Calculated properties

Q: What does r2SCAN molecular dynamics give for the recoil ejection of MoBr from the surface of Br/Mo(110) at a coverage of 1.2 atoms/nm² (single trajectory, E_recoil = 9.467 eV, whole-group kick of MoBr (shared ligands counted) outward along the surface normal, 10 Mo-Mo + 2 Br-Mo anchoring bonds, Mo depth 2.09 Å below the highest atom, 0.84 nm² cell at 0 K)?
A: The force on MoBr at 16.59 fs (positive back toward the surface) is 3.03 eV/Å, the force on MoBr at 34.85 fs (positive back toward the surface) is 3.11 eV/Å, the force on MoBr at 54.97 fs (positive back toward the surface) is 2.82 eV/Å, the force on MoBr at 77.32 fs (positive back toward the surface) is 2.31 eV/Å, the force on MoBr at 101.84 fs (positive back toward the surface) is 2.22 eV/Å and the force on MoBr at 132.19 fs (positive back toward the surface) is 1.95 eV/Å.